Calculated properties

Q: What does r2SCAN+rVV10 give for HfSTe (R-3m, No. 166) (at 8 GPa)?
A: The density of electronic states g(E) within roughly 0.2 eV on either side of the Fermi level is 0.233 states/eV per atom.

Task: estimate the optB88-vdW result for Pd<sub>2</sub>Se<sub>3</sub> (R-3m, No. 166) (at 2 GPa).
Answer: density of electronic states g(E) within roughly 0.2 eV on either side of the Fermi level 0.533 states/eV per atom

Task: estimate the PBEsol result for In<sub>6</sub>Sr<sub>2</sub>Si (P-3m1, No. 164).
Answer: density of electronic states g(E) within roughly 0.2 eV on either side of the Fermi level 0.446 states/eV per atom, Voigt–Reuss–Hill shear modulus 20.60 GPa, modulus of elasticity (Hill average) 53.45 GPa, elastic stiffness c11 71.91 GPa, elastic stiffness c12 29.80 GPa and elastic stiffness c13 30.69 GPa

Task: estimate the LDA result for CuMnHf<sub>4</sub> (P4/mmm, No. 123).
Answer: density of electronic states g(E) within roughly 0.2 eV on either side of the Fermi level 1.353 states/eV per atom, spin polarisation near the Fermi level -11.41 % and maximum local spin moment 0.212 μ_B

Q: What does PBEsol give for AlFeOsTi (F-43m, No. 216)?
A: The density of electronic states g(E) within roughly 0.2 eV on either side of the Fermi level is 0.831 states/eV per atom, the average band velocity magnitude at E<sub>F</sub> is 2.692 10⁵ m/s, the spin polarisation near the Fermi level is -53.16 %, the maximum local spin moment is 0.840 μ_B, the spin-orbit-induced magnetic anisotropy energy (positive for an easy axis) is 0.000 meV atom⁻¹ and the volumetric magnetocrystalline anisotropy K<sub>mc</sub> (positive for easy axis, negative for easy plane) is 0.000 MJ/m³.

Task: estimate the PBEsol result for Co5GaAs (P4/mmm) (remark: doubtful: it relaxed to a cell whose proportions differ from the given one's by over 8%).
Answer: density of electronic states g(E) within roughly 0.2 eV on either side of the Fermi level 1.273 states/eV per atom, spin polarisation near the Fermi level -73.11 % and maximum local spin moment 1.541 μ_B

Task: estimate the PBEsol result for ScAuIn5 (P4/mmm) (-1% uniaxial strain along [001]).
Answer: density of electronic states g(E) within roughly 0.2 eV on either side of the Fermi level 0.432 states/eV per atom, strain energy per atom 0.416 meV atom⁻¹ and uniaxial stress (tension positive) -0.622 GPa

Task: estimate the PBEsol result for SnCdTeSe (P4/mmm) (at 1 GPa).
Answer: density of electronic states g(E) within roughly 0.2 eV on either side of the Fermi level 0.183 states/eV per atom and average band velocity magnitude at E<sub>F</sub> 7.680 10⁵ m/s

Q: What does HLE17 give for ZnIrLa (P-62m, No. 189)?
A: The density of electronic states g(E) within roughly 0.2 eV on either side of the Fermi level is 0.567 states/eV per atom.

Q: What does PBEsol+SOC give for EuCd<sub>2</sub>Sb<sub>2</sub> (P-3m1, No. 164)?
A: The density of electronic states g(E) within roughly 0.2 eV on either side of the Fermi level is 0.726 states/eV per atom, the maximum local spin moment is 6.569 μ_B and the largest orbital moment magnitude on any atom is 0.226 μ_B.

Task: estimate the HSE06 result for PdCoZr<sub>2</sub>Si<sub>2</sub> (C2/m, No. 12).
Answer: density of electronic states g(E) within roughly 0.2 eV on either side of the Fermi level 0.355 states/eV per atom, Voigt–Reuss–Hill shear modulus 111.7 GPa, modulus of elasticity (Hill average) 277.9 GPa, Hill-averaged Poisson ratio 0.244, aggregate compressional wave velocity V<sub>P</sub> 6.748 km s⁻¹ and transverse elastic wave velocity in the polycrystal 3.925 km s⁻¹

Task: estimate the PBEsol result for AlCu<sub>3</sub>Pt<sub>4</sub> (I4/mmm, No. 139) (ε<sub>biax</sub> = +2% in the (001) plane).
Answer: density of electronic states g(E) within roughly 0.2 eV on either side of the Fermi level 0.357 states/eV per atom, strain energy per atom 2.995 meV atom⁻¹ and average in-plane stress (σ<sub>xx</sub> + σ<sub>yy</sub>)/2 (tensile > 0) 1.886 GPa